LDA predicts that V2Fe2BiSb (P-4m2) (remark: doubtful: it includes the strain energy of another functional's geometry) has an energy relative to the composition-weighted average of VFeSb and VFeBi in their F$\bar{4}$3m forms of 4.435 meV/atom.